DFT results

Within r2SCAN meta-GGA, NbOI2-structured monolayer ZrOF2 (optimized after seeding polar displacements) (remark: not checked against measurements; it has no polar well) is found to have a unit-cell length along the metal–oxygen chain direction of 3.956 Å, a lattice constant along the halogen-bridged axis of 6.745 Å, a geometric thickness (between the outermost planes of atomic centers) of 2.57 Å and a metal dimerization d_long − d_short across the halogen bridges of 0.000 Å.

NbOI2-structured monolayer HfOF2 (optimized after seeding polar displacements) was studied in DFT-LDA (remark: not checked against measurements; it has no polar well), where its unit-cell length along the metal–oxygen chain direction equals 3.919 Å, its lattice constant along the halogen-bridged axis equals 6.559 Å, its geometric thickness (between the outermost planes of atomic centers) equals 2.54 Å and its metal dimerization d_long − d_short across the halogen bridges equals 0.000 Å.

Within r2SCAN meta-GGA, NbOI2-structured monolayer TiOBr2 (optimized after seeding polar displacements) (remark: not checked against measurements) is found to have a unit-cell length along the metal–oxygen chain direction of 3.772 Å, a lattice constant along the halogen-bridged axis of 7.315 Å, a geometric thickness (between the outermost planes of atomic centers) of 3.63 Å, a metal dimerization d_long − d_short across the halogen bridges of 0.000 Å, an in-plane polarization P_2D of 205 pC/m and an effective charge from the dipole moment per metal atom divided by its polar displacement of 8.9 e.